Calculated properties

## anatase titanium dioxide, Cr interstitial migration, path: the lowest for long-range travel, charge +3
HSE06 results
remark: a rival form or path lies close; the supercell may bias an open shell's anisotropy; not checked against measurements
lowest principal value of the saddle's elastic dipole less the ground state's orientation average (positive if it expands the crystal): -9.3 eV
middle principal value of the saddle's elastic dipole less the ground state's orientation average (positive if it expands the crystal): -1.9 eV
highest principal value of the saddle's elastic dipole less the ground state's orientation average (positive if it expands the crystal): 4.8 eV

## cubic tantalum (Ta) [Im3̄m], diffusion of Ta-site Zr via Ta vacancies, path: the lowest for long-range travel
RPBE results
remark: the same calculation in PBEsol missed its lab check
lowest principal value of the saddle's elastic dipole less the ground state's orientation average (positive if it expands the crystal): -0.8 eV
middle principal value of the saddle's elastic dipole less the ground state's orientation average (positive if it expands the crystal): 0.6 eV
highest principal value of the saddle's elastic dipole less the ground state's orientation average (positive if it expands the crystal): 2.6 eV

## hafnon (hafnium silicate), Mo interstitial migration, path: the lowest for long-range travel along one line, charge +2
PBEsol results
remark: the supercell may bias an open shell's anisotropy; not checked against measurements
lowest principal value of the saddle's elastic dipole less the ground state's orientation average (positive if it expands the crystal): -4.0 eV
middle principal value of the saddle's elastic dipole less the ground state's orientation average (positive if it expands the crystal): 3.2 eV
highest principal value of the saddle's elastic dipole less the ground state's orientation average (positive if it expands the crystal): 8.4 eV

## wurtzite beryllium oxide [P6₃mc], He interstitial migration, path: the lowest for long-range travel along one line, charge 0
PBEsol results
remark: not checked against measurements
lowest principal value of the saddle's elastic dipole less the ground state's orientation average (positive if it expands the crystal): -4.7 eV
middle principal value of the saddle's elastic dipole less the ground state's orientation average (positive if it expands the crystal): 6.8 eV
highest principal value of the saddle's elastic dipole less the ground state's orientation average (positive if it expands the crystal): 6.8 eV

## zircon (ZrSiO₄), B interstitial migration, path: the lowest for long-range travel, charge -1
DD-r²SCAN results
remark: a rival form or path lies close; not checked against measurements
lowest principal value of the saddle's elastic dipole less the ground state's orientation average (positive if it expands the crystal): -19.7 eV
middle principal value of the saddle's elastic dipole less the ground state's orientation average (positive if it expands the crystal): -6.8 eV
highest principal value of the saddle's elastic dipole less the ground state's orientation average (positive if it expands the crystal): 8.7 eV

## cubic scandium oxide [Ia3̄], As interstitial migration, path: the lowest for long-range travel, charge -1
r²SCAN results
remark: not checked against measurements
lowest principal value of the saddle's elastic dipole less the ground state's orientation average (positive if it expands the crystal): -4.8 eV
middle principal value of the saddle's elastic dipole less the ground state's orientation average (positive if it expands the crystal): 5.6 eV
highest principal value of the saddle's elastic dipole less the ground state's orientation average (positive if it expands the crystal): 12.7 eV

## zinc-blende Si₀.₅Ge₀.₅, W interstitial migration, an ordered alloy, path: the lowest for long-range travel, charge 0
r²SCAN results
remark: a change of spin could lower the barrier; a doubtful electronic state; not checked against measurements
lowest principal value of the saddle's elastic dipole less the ground state's orientation average (positive if it expands the crystal): 3.8 eV
middle principal value of the saddle's elastic dipole less the ground state's orientation average (positive if it expands the crystal): 9.4 eV
highest principal value of the saddle's elastic dipole less the ground state's orientation average (positive if it expands the crystal): 12.1 eV

## zinc-blende indium phosphide, diffusion of P-site S via P vacancies, path: the lowest for long-range travel, charge +2
r²SCAN results
remark: the pair may not be bound; this method missed its lab check
lowest principal value of the saddle's elastic dipole less the ground state's orientation average (positive if it expands the crystal): -2.5 eV
middle principal value of the saddle's elastic dipole less the ground state's orientation average (positive if it expands the crystal): -1.0 eV
highest principal value of the saddle's elastic dipole less the ground state's orientation average (positive if it expands the crystal): 13.3 eV

## θ-alumina [C2/m], Cr interstitial migration, path: the lowest for long-range travel along one line, charge 0
PBEsol results
remark: a rival form or path lies close; the supercell may bias an open shell's anisotropy; not checked against measurements
lowest principal value of the saddle's elastic dipole less the ground state's orientation average (positive if it expands the crystal): -1.6 eV
middle principal value of the saddle's elastic dipole less the ground state's orientation average (positive if it expands the crystal): -0.4 eV
highest principal value of the saddle's elastic dipole less the ground state's orientation average (positive if it expands the crystal): 1.3 eV

## cubic boron arsenide, Be interstitial migration, path: the lowest for long-range travel, charge +2
HSE06 results
remark: not checked against measurements
lowest principal value of the saddle's elastic dipole less the ground state's orientation average (positive if it expands the crystal): 0.5 eV
middle principal value of the saddle's elastic dipole less the ground state's orientation average (positive if it expands the crystal): 3.2 eV
highest principal value of the saddle's elastic dipole less the ground state's orientation average (positive if it expands the crystal): 3.2 eV

## cubic yttrium oxide [Ia3̄], diffusion of O-site N via O vacancies, path: the lowest for long-range travel, charge -1
r²SCAN results
remark: a rival form or path lies close; not checked against measurements
lowest principal value of the saddle's elastic dipole less the ground state's orientation average (positive if it expands the crystal): -2.7 eV
middle principal value of the saddle's elastic dipole less the ground state's orientation average (positive if it expands the crystal): 1.3 eV
highest principal value of the saddle's elastic dipole less the ground state's orientation average (positive if it expands the crystal): 5.2 eV

## α-cobalt, diffusion of Co-site Ga via Co vacancies, path: the lowest for long-range travel
RPBE results
remark: a rival form or path lies close; this method missed its lab check
lowest principal value of the saddle's elastic dipole less the ground state's orientation average (positive if it expands the crystal): -1.1 eV
middle principal value of the saddle's elastic dipole less the ground state's orientation average (positive if it expands the crystal): -0.4 eV
highest principal value of the saddle's elastic dipole less the ground state's orientation average (positive if it expands the crystal): 8.2 eV

## alpha-quartz germanium dioxide, Co interstitial migration, path: the lowest for long-range travel along one line, charge +2
PBEsol results
remark: a rival form or path lies close; the supercell may bias an open shell's anisotropy; not checked against measurements
lowest principal value of the saddle's elastic dipole less the ground state's orientation average (positive if it expands the crystal): -3.2 eV
middle principal value of the saddle's elastic dipole less the ground state's orientation average (positive if it expands the crystal): -2.7 eV
highest principal value of the saddle's elastic dipole less the ground state's orientation average (positive if it expands the crystal): 2.9 eV

## θ-tantalum nitride [P6̄m2], diffusion of N-site C via N vacancies, path: the lowest for long-range travel within one plane
RPBE results
remark: a rival form or path lies close; a doubtful electronic state; not checked against measurements
lowest principal value of the saddle's elastic dipole less the ground state's orientation average (positive if it expands the crystal): -5.2 eV
middle principal value of the saddle's elastic dipole less the ground state's orientation average (positive if it expands the crystal): 3.8 eV
highest principal value of the saddle's elastic dipole less the ground state's orientation average (positive if it expands the crystal): 14.7 eV

## zinc-blende gallium arsenide, Pt interstitial migration, path: the lowest for long-range travel, charge 0
PBEsol results
remark: the same calculation in r2SCAN missed its lab check
lowest principal value of the saddle's elastic dipole less the ground state's orientation average (positive if it expands the crystal): -2.9 eV
middle principal value of the saddle's elastic dipole less the ground state's orientation average (positive if it expands the crystal): -0.3 eV
highest principal value of the saddle's elastic dipole less the ground state's orientation average (positive if it expands the crystal): 0.7 eV

## sinoite (disilicon dinitride oxide), As interstitial migration, path: the lowest for long-range travel along one line, charge +1
DD-r²SCAN results
remark: a change of spin could lower the barrier; a rival form or path lies close; not checked against measurements
lowest principal value of the saddle's elastic dipole less the ground state's orientation average (positive if it expands the crystal): -4.2 eV
middle principal value of the saddle's elastic dipole less the ground state's orientation average (positive if it expands the crystal): 0.1 eV
highest principal value of the saddle's elastic dipole less the ground state's orientation average (positive if it expands the crystal): 4.1 eV

## wurtzite ZnO [P63mc], Be migration by the vacancy mechanism, path: the lowest for long-range travel, on Zn's site, paired with a vacancy of Zn, charge -2
HSE06 results
remark: a rival form or path lies close; not checked against measurements
lowest principal value of the saddle's elastic dipole less the ground state's orientation average (positive if it expands the crystal): 6.1 eV
middle principal value of the saddle's elastic dipole less the ground state's orientation average (positive if it expands the crystal): 7.3 eV
highest principal value of the saddle's elastic dipole less the ground state's orientation average (positive if it expands the crystal): 9.6 eV

## rock-salt magnesium oxide, S interstitial migration, path: the lowest for long-range travel, charge 0
PBEsol results
remark: a rival form or path lies close; not checked against measurements
lowest principal value of the saddle's elastic dipole less the ground state's orientation average (positive if it expands the crystal): -9.4 eV
middle principal value of the saddle's elastic dipole less the ground state's orientation average (positive if it expands the crystal): -3.0 eV
highest principal value of the saddle's elastic dipole less the ground state's orientation average (positive if it expands the crystal): 12.4 eV

## rock-salt titanium nitride [Fm3̄m], diffusion of Ti-site Ni via Ti vacancies, path: the lowest for long-range travel
r²SCAN results
remark: not checked against measurements
lowest principal value of the saddle's elastic dipole less the ground state's orientation average (positive if it expands the crystal): -0.5 eV
middle principal value of the saddle's elastic dipole less the ground state's orientation average (positive if it expands the crystal): 8.3 eV
highest principal value of the saddle's elastic dipole less the ground state's orientation average (positive if it expands the crystal): 18.9 eV

## zinc-blende ZnS, Pd interstitial migration, path: the lowest for long-range travel, charge 0
HSE06 results
remark: not checked against measurements
lowest principal value of the saddle's elastic dipole less the ground state's orientation average (positive if it expands the crystal): 0.8 eV
middle principal value of the saddle's elastic dipole less the ground state's orientation average (positive if it expands the crystal): 2.0 eV
highest principal value of the saddle's elastic dipole less the ground state's orientation average (positive if it expands the crystal): 3.0 eV

## bcc tungsten, diffusion of W-site Pt via W vacancies, path: the lowest for long-range travel
PBEsol results
remark: this method missed its lab check
lowest principal value of the saddle's elastic dipole less the ground state's orientation average (positive if it expands the crystal): -3.8 eV
middle principal value of the saddle's elastic dipole less the ground state's orientation average (positive if it expands the crystal): 3.8 eV
highest principal value of the saddle's elastic dipole less the ground state's orientation average (positive if it expands the crystal): 6.0 eV

## fluorite calcium fluoride, He interstitial migration, path: the lowest for long-range travel, charge 0
r²SCAN results
remark: not checked against measurements
lowest principal value of the saddle's elastic dipole less the ground state's orientation average (positive if it expands the crystal): 2.7 eV
middle principal value of the saddle's elastic dipole less the ground state's orientation average (positive if it expands the crystal): 3.1 eV
highest principal value of the saddle's elastic dipole less the ground state's orientation average (positive if it expands the crystal): 4.8 eV

## cubic boron nitride (BN) [F4̄3m], vanadium interstitial migration, path: the lowest for long-range travel, charge +2
PBEsol results
remark: a change of spin could lower the barrier; a rival form or path lies close; not checked against measurements
lowest principal value of the saddle's elastic dipole less the ground state's orientation average (positive if it expands the crystal): -11.3 eV
middle principal value of the saddle's elastic dipole less the ground state's orientation average (positive if it expands the crystal): -2.7 eV
highest principal value of the saddle's elastic dipole less the ground state's orientation average (positive if it expands the crystal): 2.8 eV

## tetragonal rutile tin dioxide, Mn interstitial migration, path: the lowest for long-range travel along one line, charge +2
DD-r²SCAN results
remark: the supercell may bias an open shell's anisotropy; not checked against measurements
lowest principal value of the saddle's elastic dipole less the ground state's orientation average (positive if it expands the crystal): 0.8 eV
middle principal value of the saddle's elastic dipole less the ground state's orientation average (positive if it expands the crystal): 0.8 eV
highest principal value of the saddle's elastic dipole less the ground state's orientation average (positive if it expands the crystal): 1.0 eV